Q: What does transition-state theory on optB88-vdW//r2SCAN+rVV10 give for H2O adsorbed on a full inhibitor layer of acetic acid (bound by AcOH + OH* → C2H3O2* + H2O; 3.4 per nm²) on OH-terminated a-WO<sub>3</sub> (4.1 OH/nm²) as a model for tungsten native oxide (A = 1.46 nm², P = 10 Pa) (remark: r2SCAN+rVV10 missed its lab check on layers' densities and losses; one patch of a glass that a learned potential made)?
A: The log10 θ<sub>eq</sub> of the intact molecule at 250 °C, neglecting reactions is -4.7.

Task: estimate the transition-state theory on ωB97M-V//r2SCAN+rVV10 result for tetrakis(dimethylamido)hafnium adsorbed on a full inhibitor layer of bis(dimethylamino)dimethylsilane (bound by SiMe2(NMe2)2 + H* → SiC4H12N* + C2H7N; 1.7 per nm²) on amorphous HfO<sub>2</sub> with 6.7 OH per 100 Å² of surface (in-plane cell area 1.19 nm²) (remark: not checked against measurements; one patch of a glass that a learned potential made; with estimated vibrations).
Answer: activation energy of non-dissociative desorption at 250 °C (Arrhenius) 0.93 eV, base-10 logarithm of the rate constant for desorption of the intact molecule in s⁻¹ at 150 °C 8.0, base-10 logarithm of the rate constant for desorption of the intact molecule in s⁻¹ at 250 °C 10.1 and base-10 logarithm of the rate constant for desorption of the intact molecule in s⁻¹ at 350 °C 11.6

Task: estimate the optB88-vdW//rev-vdW-DF2 result for the dissociation of adsorbed Co(CH<sub>2</sub>CHCH<sub>2</sub>)(CO)<sub>2</sub> into adsorbed Co(CH<sub>2</sub>CHCH<sub>2</sub>)(CO) and CO on the Si-terminated CoSi<sub>2</sub>(111) surface (remark: this method puts whole depositions too far uphill).
Answer: reaction energy at infinite separation of the adsorbed species -1.01 eV

Q: What does r2SCAN+rVV10 give for the reaction Si-O + HBr → Si-Br + H-O of one molecule with one Si-O bond in hybrid organosilica glass (SiCOH) with CH<sub>2</sub> substituted for one in four bridging oxygens (simulation cell Si<sub>32</sub>C<sub>16</sub>O<sub>48</sub>H<sub>32</sub>) (one site picked for a low-lying product, d(Si–O) = 1.62 Å, ∠Si–O–Si = 131°, attacked Si bound to 4 O, leaving O to 2 Si) (remark: this method missed its lab check on reaction energies; the glass is a bond-switching model)?
A: The Δ<sub>r</sub>G at 25 °C and gas partial pressures of 1 bar each is 0.57 eV, the Δ<sub>r</sub>G at 400 °C and gas partial pressures of 1 bar each is 1.13 eV and the Δ<sub>r</sub>G at 900 °C and gas partial pressures of 1 bar each is 1.85 eV.

Q: What does B2GP-PLYP-D3(BJ)//ωB97X-D3(BJ) give for gaseous SiMe3(OtBu) (name: (tert-butoxy)trimethylsilane) (remark: not checked against measurements)?
A: The vertical ionization energy is 9.62 eV and the IP_ad is 8.95 eV.

Task: estimate the optB86b-vdW on r2SCAN geometries result for the Ru<sub>Mo</sub> defect in Mo<sub>2</sub>C in Pbcn, orthorhombic (rich conditions defined by equilibrium with the elemental solids or by vacancy formation energies falling to zero, other intermetallic or compound phases disregarded) (remark: not checked against measurements).
Answer: E<sub>sol</sub>(Ru), Mo-rich, μ_Ru = E<sub>bulk</sub>(Ru) 0.86 eV and E<sub>sol</sub>(Ru), C-rich, μ_Ru = E<sub>bulk</sub>(Ru) 0.58 eV

Task: estimate the HSE06 hybrid DFT result for V_O defect in the interface region of a-HfO<sub>2</sub> on a-In<sub>3</sub>GaZn<sub>2</sub>O<sub>8</sub> (at a depth of 6.4 Å in amorphous In<sub>3</sub>GaZn<sub>2</sub>O<sub>8</sub> from interface 1, with 1 Ga, 2 In and 1 Zn nearest neighbors) (remark: one site in one model; one charge is only metastable; not converged with the cell's size; a lower structure may be missing; this method missed its lab check).
Answer: (+2/+1) charge transition level above the VBM of amorphous In<sub>3</sub>GaZn<sub>2</sub>O<sub>8</sub> 3.74 eV, E<sub>CBM</sub>(a-In<sub>3</sub>GaZn<sub>2</sub>O<sub>8</sub>) − ε(+2/+1) -1.48 eV, (+2/+1) charge transition level above the VBM of amorphous HfO<sub>2</sub> 3.90 eV and E<sub>CBM</sub>(a-HfO<sub>2</sub>) − ε(+2/+1) 1.65 eV

Q: What does RPBE//r2SCAN+rVV10 give for the reaction N-H* + Si2Cl6 → N-Si(SiCl3)Cl2* + HCl (first ligand exchange; SiCl3 = trichlorosilyl) on Si(100)-(2×1), with one NH2 and one H on each dimer, and every NH2 on the same side of the row (1.18 nm² cell) (remark: not checked against measurements)?
A: The E<sub>ads</sub> before reaction (negative = bound) is 1.05 eV, the reaction energy after byproduct desorption, relative to the separated reactants is 0.61 eV, the ΔE (separated reactants → adsorbed products, before desorption) is 0.70 eV and the E<sub>des</sub> of the gas-phase product is -0.09 eV.